Simulation summary

Pca2₁ HfO2 with 6.25% Ca on cation sites, compensated by vacancies on 3.12% of O sites (clamped to the polar phase's (001) plane at -2% biaxial strain, in its own lowest orientation, one quasi-random Hf30Ca2O62 cell) was studied in LDA (remark: not checked against measurements), where its energy relative to the polar orthorhombic Pca2_1 film equals -25.3 meV per formula unit.
Within ωB97M-V/SMD//B3LYP-D4, the aqueous-phase reaction of NH2O⁻ with Ge(GeH3)3-GeH3 (Ge cluster model) that breaks the Ge-Ge bond (3 further explicit waters, etchant at 1 mol/L, direct path with no adduct) (remark: this method missed its lab check; no saddle was found, so a constrained structure stands in for it) is found to have an electronic energy of the first transition state relative to the separated reactants (Ge-O forms and Ge-Ge breaks) of 37.7 kJ/mol.
Within binary-encounter-Bethe (BEB) theory on G0W0 levels//ωB97X-D3(BJ), gaseous NiCl2(SMe2) (name: dichloro(dimethyl sulfide)nickel) (remark: not checked against measurements) is found to have an electron-impact total ionization cross section (TICS) at 10 eV of 0.0119 Å², an electron-impact total ionization cross section (TICS) at 12 eV of 0.642 Å², an electron-impact total ionization cross section (TICS) at 15 eV of 2.82 Å², an electron-impact total ionization cross section (TICS) at 20 eV of 6.84 Å², an electron-impact total ionization cross section (TICS) at 30 eV of 12.7 Å² and an electron-impact total ionization cross section (TICS) at 50 eV of 17.8 Å².
Within r2SCAN+rVV10 on rev-vdW-DF2 geometries, an ordered monolayer of the carboxylic acid C7HF5O2 (R-COOH → RCOO* + H*, R = pentafluorophenyl, H* on a surface anion) on bare (111)-oriented Cu2O surface (2.15 molecules per nm², 2 per cell) (remark: this kind of calculation missed its lab check; such changes were mostly too negative; a non-stoichiometric surface may be more stable; protons moved, so the layer isn't quite the equation's product; includes a rearrangement of the surface) is found to have a work function shift ΔΦ on coating (vacuum-level step, excluding band bending) of 0.10 eV.
The Ge(In)–Zn(In) complex in bixbyite In2O3 (charge 0, on the In site with 6 O at 2.18 Å and the In site with 6 O at 2.13 to 2.23 Å, atom: Zn with 6 O at 2.03 to 2.55 Å, part of the defect) was studied in r2SCAN ΔSCF (remark: such values missed their lab check, which had only other elements), where its Zn 2p XPS chemical shift vs. Zn on the In site (q = -1) equals 0.54 eV, its Zn 2p BE shift due to initial-state effects, relative to the Zn-on-In defect at q = -1 equals 0.60 eV and its final-state relaxation contribution to the Zn 2p BE shift (reference: Zn on the In sublattice at charge -1) equals -0.06 eV.
monolayer GaSe-type InS on a polar α-In2Se3-type In2S3 monolayer (1×1 on 1×1 cells, the polar layer strained to fit, the polar layer's dipole away from GaSe-type InS, which lies on its sixfold side) was studied in rev-vdW-DF2 (remark: not checked against measurements), where its VBM relative to the vacuum level above equals -6.444 eV and its CBM energy referenced to the top-surface vacuum level equals -5.880 eV.
Within HSE, C on O's site next to Si on Hf's site in HfZrO4 (Pc) (polar orthorhombic phase, Hf and Zr in alternate (001) planes, charge +1, spin 1/2, on the O site with 2 Hf and 1 Zr at a mean 2.11 Å, about C1 symmetry, nucleus: Si with 3 O at 1.65 to 1.70 Å and 1 C at 1.85 Å, part of the defect, 1.85 Å from the atom with the most spin) (remark: the isotropic part lacks core polarization) is found to have a ²⁹Si Fermi contact term of 45.3 MHz and an anisotropic HF interaction constant b for ²⁹Si (defined by A∥ = a + 2b) of -2.98 MHz.
Within r2SCAN on r2SCAN+rVV10 geometries, 2H-MoTe2 (P63/mmc) with As on 1% of the Te sites (2.6×10²⁰ cm⁻³) (bulk layered crystal, periodic array of neutral dopants, at the undoped r2SCAN+rVV10 lattice, no spin-orbit coupling) (remark: not checked against measurements) is found to have a projection of the CBM state onto As of 0.1 % and a conduction band edge spin splitting (minority minus majority) of 0.001 eV.
Within rev-vdW-DF2, a SnSSe (S-Sn-Se from the bottom) on PtSe2 bilayer midway between AbC AbC and AbC BcA stacking (sites lettered from the bottom, anions in capitals, strained to a common lattice) (remark: not checked against measurements) is found to have a potential step (top vacuum minus bottom vacuum) of 266.5 mV.
Ge(Mg) in rock-salt MgO (net spin 1 μB at charge +1 and 0 μB at charge 0) was studied in DD-r2SCAN (remark: one charge is never the lowest (negative U); such values missed their lab check), where its vertical emission energy for radiative electron capture at charge state +1 equals 1.92 eV, its vertical defect-to-conduction-band transition energy, initial charge 0 equals 5.37 eV, its vertical emission energy for radiative capture of a hole by the defect in charge state 0 equals 3.26 eV and its vertical photoionization energy for hole emission from charge state +1 equals 6.70 eV.
Within ωB97M-V/SMD//B3LYP-D4 with 12 explicit outer waters, aqueous [Ba(C2H4NO2)(H2O)8]⁺ (capped square antiprismatic, singlet, ligand bound by 1 carboxyl O; ligand, in any protonation state: glycinate) is found to have a total IAO charge on the outer water molecules of 0.18 e.
Within DD-PBE0, interstitial H in non-crystalline In-Si oxide of metal ratio In:Si = 5:1 (155-atom sample no. 2, Fermi level at the conduction band minimum, against ½H2) (remark: a learned potential made the glass; not checked against measurements; includes a lasting rearrangement of the glass) is found to have a formation energy of a hydroxyl with two nearby trapped electrons at the most stable site in charge state -1 of -0.79 eV.